Formula; Symmetry; Functional; Minimum directional electron effective mass [m₀]; Effective electron mass m_n* in the direction of largest mass [m₀]; CB to CB+1 separation ΔE at the CBM k-point [eV]; Smallest vertical gap to the next band up among states near the conduction band edge [eV]; abs(E_c↑ − E_c↓) [eV]; Hole effective mass in the lightest direction [m₀]
CdGe2I6; R-3; r2SCAN+rVV10; 0.47; 4.44; 0.84; 0.66; 0.00; 1.24